First-principles data

1. AuCu$_3$Sn$_4$ (C2/m, monoclinic), +3% [010]/[100] shear strain: GGA-PBEsol density of states within about 0.2 eV of the Fermi level 0.318 states/eV per atom, energy relative to the unstrained cell 2.066 meV/atom